{"formula": "clean Ge(111)-2×2 with adatoms", "case": "reaction Si2H6(g) → SiH3* + SiH3* (dissociative adsorption; SiH3 goes to the Ge adatom and SiH3 to the Ge rest atom) at an adatom and the nearest rest atom (bare Ge and bare Ge), 1.66 nm² cell", "xc": "r2SCAN+rVV10", "zero-point correction to the activation barrier (from the adsorbed state) [eV]": -0.03, "zero-point correction to the transition-state energy (relative to the separated reactants) [eV]": -0.02, "zero-point correction to the adsorption energy before reaction [eV]": 0.01, "zero-point correction to the reaction energy (from the separated reactants to the product) [eV]": 0.03}
{"formula": "reaction Ru(acac)3* + O* → Ru(acac)2* + CH3C(O)2CHC(CH3)O* on Ru(0001)", "case": "acac: acetylacetonate", "xc": "r2SCAN+rVV10//rev-vdW-DF2", "remark": "the same calculation in rev-vdW-DF2 missed its lab check; an adsorbed state has a lower form, perhaps behind a barrier; the saddle is only one stage's, and another may be higher; a lower minimum lies just before the saddle; DFT didn't follow the whole path", "activation barrier from the separately adsorbed reactants [eV]": 1.01}
{"formula": "diamond cubic silicon", "sg": "Fd-3m, #227", "case": "Rh in an interstitial position, charge 0, spin 1/2, about C2v symmetry, nucleus: Si with 4 Si at 2.36 Å, 6.05 Å from the atom with the most spin, mean of 4 alike", "xc": "PBEsol on HSE06 geometries", "remark": "not a gapped ground state in this method; sensitive to the k-mesh", "net spin on the atom (in its Voronoi cell) [electrons]": 0.006}
{"formula": "Ir(111)-(2×2) with 0.25 ML of O in fcc sites", "case": "B atom (in B2H4; bonded to 4 H and B) of reacted B2H6 (split into B2H4 (on Ir and O) and 2 × H (on Ir)), coverage 0.98 × 10¹⁴ cm⁻²", "xc": "RPBE ΔSCF on r2SCAN+rVV10 geometries", "remark": "its lab check passed, but had no case like this; other products may be lower", "core-level B 1s binding energy (from the Fermi level, calibrated to one measured line) [eV]": 188.47}
{"formula": "[Cu(C2HO4)(H2O)2] species in an aqueous medium", "case": "roughly seesaw, singlet, ligand bound by 2 carboxyl O, protonated at carboxyl O; ligand, in any protonation state: oxalate", "xc": "B3LYP-D4/C-PCM with no outer waters", "O-H bond length of the most positive H [Å]": 0.971, "zero-point energy [kJ/mol]": 222.8, "coordination number of Cu": 4}
{"formula": "Pt6 cluster adsorbed on clean alpha-Al2O3(0001)", "case": "putative global minimum, unreacted with the surface", "xc": "rev-vdW-DF2", "remark": "the same calculation in r2SCAN+rVV10 missed its lab check; the program warned about an electronic state", "binding energy per atom against free atoms (positive if bound) [eV]": 4.27}
{"formula": "gas-phase dissociation SiPh(OMe) → Si(OMe) + Ph", "xc": "r2SCAN-D4//ωB97X-D3(BJ)", "remark": "not checked against measurements", "bond dissociation energy at 0 K [eV]": 3.43}
{"formula": "pseudomorphic Ru/Rh(110)", "case": "3-ML overlayer", "xc": "r2SCAN+rVV10", "remark": "the slab's magnetism may be an artefact", "work function [eV]": 4.50, "shortest distance from the first layer to substrate Rh [Å]": 2.67, "Bader charge per atom of the first layer [e]": 0.13, "magnitude of the top layer's Hirshfeld spin moment per atom [μB]": 0.06, "top layer's d-band centre relative to the Fermi level [eV]": -1.54}
{"formula": "3-layer stack of WSi2N4 in AbBcBbA BcCaCcB CbBaBbC stacking", "case": "stacking written from the bottom layer up, anion sites capitalized", "xc": "optB86b-vdW", "remark": "not checked against measurements", "valence band maximum relative to the vacuum above [eV]": -5.164, "conduction band minimum relative to the vacuum above [eV]": -3.234}
{"formula": "a single Zn adatom on bare α-quartz SiO2(0001), closed by siloxane bridges", "xc": "HSE06+D3(BJ)//r2SCAN+rVV10", "remark": "the same calculation in r2SCAN+rVV10 missed its lab check on metal adatoms", "adsorption energy from the free atom (negative if bound) [eV]": -0.235}
{"formula": "MgAl2O4 spinel", "sg": "Fd-3m", "case": "B on O's site", "xc": "HSE06", "remark": "this charge state isn't settled", "distance from the B atom to its nearest neighbour, Al (charge -3) [Å]": 1.98, "displacement of the B atom from the lattice site (charge -3) [Å]": 0.24}
{"formula": "single hydrogen atom at an oxygen vacancy site in amorphous In-Ga-Zn oxide, cation ratio In:Ga:Zn = 4:2:3", "case": "EF − E_CBM = 0, vs. ½O2 and ½H2", "xc": "DD-PBE0", "remark": "a learned potential made the glass; not checked against measurements", "standard deviation over sites of the formation energy (charge +1) [eV]": 0.30}